## CsCuTe (Pnma)
r2SCAN meta-GGA results
average volume per atom: 42.4 Å3/atom